Computed values

When H(i)-V(N) in zinc-blende boron nitride (charge +2, C3v symmetry, local vibrational mode: the only one) is calculated with r²SCAN (remark: the H fills the vacancy; may lie within the host's longitudinal optical band), the proportion of the vibrational mode's kinetic energy localised on the hydrogen of the defect is 0.34, the largest single-atom fractional contribution to the kinetic energy of the mode among 3 nearby boron atoms is 0.07, the modal KE fraction (nearby B, 2nd highest value of 3) is 0.07, the modal KE fraction (nearby B, 3rd highest value of 3) is 0.07 and the tilt of the defect H atom's oscillation direction away from ⟨111⟩ is 1 °.
When the Ir(Si) defect in silicon (q = -1, n_def = 1 × 10²⁰ cm⁻³, no scattering by free carriers) is calculated with r2SCAN + T-matrix and Boltzmann transport (remark: this method missed its lab check on dopants that give free carriers; rough, as its electronic state depends on the k-points), the lattice thermal conductivity κL at 300 K for a boundary mean free path of 20 nm is 11.8 W/m·K, the lattice thermal conductivity κL at 300 K for a boundary mean free path of 100 nm is 19.8 W/m·K and the lattice thermal conductivity κL at 300 K for a boundary mean free path of 1000 nm is 25.2 W/m·K.
We ran r2SCAN+rVV10//rev-vdW-DF2 on the reaction NiCp(NO)* → Ni(Cp)* + NO* on Ni-terminated δ-Ni2Si(100) (axes b < a < c) precovered with 2.9 N(CH3)2 per nm² (1.05 nm² cell) (remark: the same calculation in rev-vdW-DF2 missed its lab check on clean surfaces' barriers; the barrier may be too high, as the path starts above the reactants' lowest state; the layer rearranges into a higher form than its reference, and a lower one may exist) and found that its saddle-point energy with respect to the gaseous reactant is -2.00 eV and its coverage-induced shift of the transition-state energy from its clean-surface value, both relative to the gas phase is 0.60 eV.
We ran rev-vdW-DF2 on H2O2 adsorbed on the Rh(111) surface precovered with 9.9 × 10^14 CO/cm² (1.01 nm² surface supercell) and found that its smallest bond length between O of the adsorbate and Rh of the surface is 2.23 Å, its O-H bond length of the adsorbed species is 0.99 Å and its O-O bond length of the adsorbed species is 1.46 Å.
We ran DD-PBE0 on Si substitution for Hf at the (100) twin boundary in m-HfO2 (q = 0, boundary area per solute 1.10 nm²) (remark: not checked against measurements) and found that its change in Griffith work of interfacial separation per solute atom (Rice-Wang, negative if embrittling), solute kept at the site where cleavage finds it is -0.31 eV.
We ran LAK on r2SCAN geometries on an O atom (bonded to 3 Ga; 2.73 Å from the defect) at an O vacancy (charge 0; the missing O was bonded to 1 Ga and 2 Zn; nearest metals Zn at 1.3 Å, Ga at 1.6 Å, Zn at 2.2 Å, Zn at 3.4 Å and Ga at 3.4 Å) in Ga-Zn-O in the amorphous phase (Ga:Zn at. ratio 1:2) (remark: such values missed their lab check; a learned potential made the glass) and found that its ¹⁷O quadrupole coupling C_Q (eQV_zz/h) is 4.47 MHz.
When H(i)-Y(Zr) in zircon (ZrSiO4) (charge -1, spin 1/2, about C1 symmetry, nucleus: O with 1 Si at 1.61 Å and 2 Zr at 2.18 to 2.20 Å, 2.2 Å from the atom with the most spin) is calculated with PBEsol on HSE06 geometries (remark: this charge is never the stable one), the ¹⁷O Fermi contact term is 5.88 MHz, the anisotropic ¹⁷O hyperfine coupling constant b (A∥ = a + 2b) is -0.88 MHz and the local spin population from Voronoi analysis is 0.033 electrons.
We ran r²SCAN on Ga(i) diffusion in niobium diboride in P6/mmm (remark: not checked against measurements; the ideal crystal is unstable in this method) and found that its migration barrier in all three dimensions is 3.93 eV, its solution energy at the highest saddle point, relative to bulk Ga is 12.14 eV, its ΔE (true interstitial − most stable form, on a host atom's site) is 3.61 eV and its migration barrier for purely interstitial diffusion, without occupying a host lattice site is 0.32 eV.
We ran G0W0@ωB97X-D3(BJ)//ωB97X-D3(BJ) on gaseous Ru(allyl)Cl(CO)2 (name: (allyl)dicarbonylchlororuthenium) (remark: not checked against measurements) and found that its negative of the energy of occupied level 13 relative to vacuum, counted from the highest, degenerate levels grouped is 19.2 eV, its negative of the energy of occupied level 14 relative to vacuum, counted from the highest, degenerate levels grouped is 19.6 eV, its negative of the energy of occupied level 15 relative to vacuum, counted from the highest, degenerate levels grouped is 22.6 eV, its negative of the energy of occupied level 16 relative to vacuum, counted from the highest, degenerate levels grouped is 23.1 eV, its negative of the energy of occupied level 17 relative to vacuum, counted from the highest, degenerate levels grouped is 26.0 eV and its negative of the energy of occupied level 18 relative to vacuum, counted from the highest, degenerate levels grouped is 35.0 eV.
We ran rev-vdW-DF2 on a bilayer van der Waals heterostructure of MgCl2 on PtSe2 with parallel AbC AbC stacking (site order bottom to top, uppercase = anion, coherently strained layers) (remark: not checked against measurements; sensitive to the choice of valence shells) and found that its vertical distance between the nearest atomic planes of adjacent layers is 3.145 Å.
We ran RPBE-D3//r2SCAN+rVV10 on MoCl5 on clean In0.5Ga0.5As(110) (non-dissociative adsorption, θ = 0.69 nm⁻²) (remark: the same calculation in r2SCAN+rVV10 missed its lab check; partly dissociated, with a bond stretched by over 18%; the alloy is an ordered stand-in) and found that its binding energy to the surface (negative if bound) is -1.82 eV.
When a surface Ta atom (bonded to 5 N, and to C of the adsorbate; 0.5 Å below the adsorbate-free surface's top heavy atom; one of 2 alike) beside intact adsorbed pyrrole on clean (100) facet of the cubic polymorph of TaN (distorted structure) (at a coverage of 0.65/nm²) is calculated with r2SCAN ΔSCF on r2SCAN+rVV10 geometries (remark: its lab check passed, but had no case like this; the thin slab distorts; the surface is metastable, as it has a lower form; the slab is probably too thin, so it may be 0.4 eV off; its calibration, in a metal, may not carry over), the binding energy of the Ta 4f7/2 photoemission line (zero at the Fermi level, calibrated using one measured line) is 23.75 eV.
When an O atom (bonded to 2 In and 1 Ga; 3.77 Å from the defect) at interstitial H (charge -1; as a hydroxyl; nearest metals Ga at 2.5 Å, In at 2.5 Å, In at 2.9 Å, In at 2.9 Å and Ga at 2.9 Å) in amorphous In-Ga oxide (In:Ga = 2:1) is calculated with LAK on r2SCAN geometries (remark: such values missed their lab check; a learned potential made the glass; metals trap two of the electrons, and in HSE06 such forms are almost never as stable as charge +1; includes a lasting rearrangement of the glass), the ¹⁷O quadrupole coupling C_Q (eQV_zz/h) is 4.81 MHz.
We ran r2SCAN with a full core hole on an O atom (neighbours Zn at 1.98 Å (which has 4 O), Zn at 1.98 Å (4 O), Zn at 2.01 Å (4 O), Zn at 2.03 Å (4 O); 2.69 Å from the defect) at an O vacancy (charge +2; the missing O was bonded to 1 Ga and 2 Zn; nearest metals Zn at 1.9 Å, Ga at 2.4 Å, Zn at 2.4 Å, Ga at 2.7 Å and Zn at 2.8 Å) in Ga-Zn-O in the amorphous phase (Ga:Zn at. ratio 1:1) (1 eV line broadening, absolute energy scale set by the measured peak of ZnO) (remark: such values missed their lab check; a learned potential made the glass) and found that its O K-edge absorption threshold (taken at a cross-section of 0.25 Mb) is 532.11 eV, its centre of gravity of the oxygen K-edge X-ray absorption spectrum over 528–548 eV is 538.51 eV, its energy of the 1st of 3 peaks in the oxygen K-edge X-ray absorption spectrum is 533.9 eV, its E_peak (O K-edge XAS, 2nd of 3 peaks) is 538.9 eV and its oxygen K-edge NEXAFS peak position (3rd peak out of 3) is 543.6 eV.
When a Ge dangling bond back-bonded to three Ge atoms near the GeO2/Ge(001) interface (1.5 Å into the Ge from interface 2, total charge 0, reaction: Ge• + NH3 → Ge-NH2 + H) is calculated with r2SCAN+rVV10 + transition-state theory with a kT/h prefactor (remark: one path at one site in one model; the bonds that change differ from those named; the released atom ends up bonded, not free; an end point may not be fully relaxed; may include a change elsewhere in the stack; not checked against measurements), the log10(k_rev/s⁻¹) with zero-point energy correction at 125 °C is 0.6 and the log10(k_rev/s⁻¹) with zero-point energy correction at 400 °C is 5.9.
We ran ωB97M-V//ωB97X-D3(BJ) on the gas-phase dissociation SbCl3(OMe2) → SbCl3 + Me2O (remark: not checked against measurements) and found that its dissociation energy at 0 K is 0.40 eV.
We ran r2SCAN on HSE06 geometries on Ca on Al's site next to Hf on Al's site in α-Al2O3 in R-3c (charge -1, spin 1/2, about C3 symmetry) and found that its total aluminum spin population is 0.03 electrons, its total calcium spin population is 0.07 electrons, its total hafnium spin population is 0.60 electrons and its total oxygen spin population is 0.31 electrons.
When ruthenium monosilicide in Pm-3m (uniaxial deformation normal to the (110) planes, Poisson effect suppressed) is calculated with r²SCAN, the P-wave modulus M at small strain is 419 GPa.
When Be on Ga's site in Ga3AlP4 in P-43m (an ordered alloy, in the growth that favours it most, with chemical potentials relative to the elements of -0.23 eV for Be and -0.56 eV for Ga) is calculated with r2SCAN with HSE06 band edges + a hydrogenic model with r2SCAN's band mass (remark: not checked against measurements), the energy of formation for net charge 0 with the electron chemical potential at the VBM is 1.05 eV.
When HfCp(NMe2)3 on the bare (110) face of W (non-dissociative adsorption, θ = 0.88 nm⁻²) is calculated with r2SCAN+rVV10 (remark: this method missed its lab check; partly dissociated, with a bond stretched by over 18%), the binding energy to the surface (negative if bound) is -4.47 eV.
We ran LAK on r2SCAN geometries on an O atom (bonded to 3 In and 1 Zn; 3.71 Å from the defect) at an O vacancy holding one H (charge -1; as H on metal; the missing O was bonded to 2 In and 2 Zn; nearest metals Zn at 1.8 Å, In at 1.8 Å, Zn at 2.3 Å, In at 2.3 Å and Zn at 3.3 Å) in In-Zn-O in the amorphous phase (In:Zn at. ratio 2:1) (remark: such values missed their lab check; a learned potential made the glass; the structure isn't a minimum in HSE06; it may ionize in a larger cell; metals trap two of the electrons, and in HSE06 such forms are almost never as stable as charge +1) and found that its ¹⁷O quadrupole coupling C_Q (eQV_zz/h) is 2.61 MHz.
We ran r2SCAN with semicore states on an O atom (bonded to 4 In at 2.14 to 2.38 Å) in amorphous In2O3 (a-In2O3) (defect-free quenched configuration #6) (remark: such values missed their lab check; a learned potential made the glass; the sign means little, as η is near 1) and found that its ¹⁷O quadrupole coupling C_Q (eQV_zz/h) is 3.07 MHz.
We ran r2SCAN ΔSCF on r2SCAN+rVV10 geometries on a surface Zn atom (bonded to 3 O, and to O of the adsorbate; 1.2 Å below the adsorbate-free surface's top heavy atom) beside the adsorbed product of the step O-H* + Ti(OiPr)4 → O-Ti(OiPr)3* + iPrOH on ZnO(0001) (wurtzite, hydroxylated, 5.6 bridging OH/nm²) (at a coverage of 0.92/nm²) (remark: its lab check passed, but had no case like this; the slab has an unscreened polarization field; the product may have lower forms) and found that its final-state contribution to the Zn 2p3/2 core-level shift relative to the substrate peak is 0.12 eV.
We ran r²SCAN on N(As)-Ga(As) in gallium arsenide (charge -2, Cs symmetry, local vibrational mode: the 2nd highest of 3) and found that its ν_harm(¹⁵N) − ν_harm(¹⁴N) for isotopic substitution of the defect N is -14.3 1/cm.
We ran HSE on the Nb(Zr) defect in baddeleyite (zirconia) (charge -1, spin 1, about C1 symmetry, nucleus: Nb with 7 O at 2.11 to 2.28 Å, part of the defect and with the most spin) (remark: transition-metal guests' couplings missed their lab check; much of the isotropic part may be the PAW potential's error; the PAW potential put a test molecule's isotropic part far off; the orbital term is left out, and may be large) and found that its ⁹³Nb Fermi contact hyperfine coupling a_iso is -252 MHz.
We ran r2SCAN+rVV10 on 6-layer MoS2 (stacking AbA, CaC, AbA, BcB, AbA, BcB) (anion positions in capital letters, lowest atomic plane first) (remark: not checked against measurements) and found that its fraction of the CBM state localized on layer 5 from the bottom is 0.00 % and its fraction of the CBM state localized on layer 6 from the bottom is 0.00 %.
When interstitial Ga in IrSi in Pnma is calculated with PBEsol on r2SCAN geometries (remark: not checked against measurements; it pushes an atom of Si off its site), the heat of solution of Ga from bulk gallium is 2.05 eV.
We ran LAK on r2SCAN geometries on an O atom (bonded to 3 In and 1 Ga at 1.89 to 2.37 Å) in In-Ga-O in the amorphous phase (In:Ga at. ratio 3:1) (defect-free quenched configuration #7) (remark: such values missed their lab check; a learned potential made the glass) and found that its ¹⁷O quadrupole coupling C_Q (eQV_zz/h) is 3.85 MHz.
We ran HSE on V_O–S complex near the a-HfO2/a-InGaZnO4 interface (5.7 Å deep in a-HfO2, measured from interface 1) (remark: one site in one model; a lower structure may be missing; the defect moves or rebonds away from this site; includes a wider rearrangement of the stack; its depth differs with its charge; not checked against measurements) and found that its binding energy of S relative to a free S atom (positive if bound), charge state +2 before and after binding is 2.21 eV.
We ran PW6B95-D3(BJ)//ωB97X-D3(BJ) on the protolysis reaction TaI5(g) + HN(CH3)2(g) → Ta(N(CH3)2)I4(g) + HI(g) (remark: the same calculation in ωB97M-V missed its lab check on activation energies; part of the path wasn't followed, so the barrier may be higher) and found that its TS enthalpy at 298 K relative to separated reactants (singlet pathway, step 1 of 2) is 18.3 kJ/mol.
We ran r2SCAN+rVV10 on the band of the Ru-C stretch of CH bonded to two C, Pt and Ru (mixed with the skeletal bend at CH bonded to two C, Pt and Ru; 2 modes per cell) at the reacting site after the step Pt(MeCp)Me3 → C9H15Pt* + H* (Pt(MeCp)Me3 dissociates at a C-H bond of the ring's methyl) on clean Ru(0001) surface (1.0 nm² supercell) (remark: such values missed their lab check in r2SCAN+rVV10; the product may have lower forms) and found that its intensity-weighted band centre (harmonic) is 331 1/cm and its harmonic wavenumber ν̃ of the deuterated analogue (D instead of H) is 329 1/cm.
We ran PBEsol on HSE06 geometries on the Re(Si) defect in zinc-blende SiGe (an ordered alloy, charge +1, spin 1, about Td symmetry, nucleus: Si with 4 Ge at 2.40 to 2.41 Å, 3.96 Å from the atom with the most spin, mean of 12 alike) (remark: another electronic state than HSE06's; not a gapped ground state in this method; the isotropic part lacks core polarization) and found that its A_iso(²⁹Si) is -7.22 MHz and its ²⁹Si anisotropic hyperfine parameter b (with A∥ = a + 2b) is -0.74 MHz.